When a (100)-oriented Ag$_{5}$Ga surface (space group C2/m, no. 12) is calculated with r2SCAN, the work function is 4.58 eV.

When a (041)-oriented IrSc$_{3}$Zn$_{2}$ surface (space group Cmmm, no. 65) is calculated with r2SCAN, the work function is 3.33 eV.

When a (201)-oriented Hg$_{2}$Sr$_{5}$ surface (space group C2/c, no. 15) is calculated with r2SCAN, the work function is 2.64 eV.

We ran r2SCAN on a (221)-oriented AlCo$_{2}$Zr surface (space group Fm$\bar{3}$m, no. 225) and found that its work function is 3.58 eV.

When a (011)-oriented Ag$_{2}$Ca surface (space group Imma, no. 74) is calculated with r2SCAN, the work function is 3.01 eV.

When a (110)-oriented Fe$_{2}$GeMn surface (space group Fm$\bar{3}$m, no. 225) is calculated with r2SCAN, the work function is 4.43 eV.

We ran r2SCAN on a (001)-oriented BaSr$_{2}$Zn$_{4}$ surface (space group Immm, no. 71) and found that its work function is 2.47 eV.

When a (001)-oriented N$_{4}$Sc$_{5}$ surface (space group I4/m, no. 87) is calculated with r2SCAN, the work function is 2.49 eV.

We ran r2SCAN on a (221)-oriented Pt$_{4}$TiZn$_{3}$ surface (space group Pmma, no. 51) and found that its work function is 4.80 eV.

When a (001)-oriented AsGa surface (space group I4/mmm, no. 139) is calculated with r2SCAN, the work function is 4.57 eV. In experiments on AsGa (F-43m), the work function is 4.8 eV.

We ran r²SCAN+rVV10 on the (02-21) surface of Ho2FeAl3 (space group R-3m) and found that its work function is 3.63 eV.

We ran r2SCAN on the (113) surface of Sc5MgIn2 (space group P4/mmm) and found that its work function is 3.61 eV.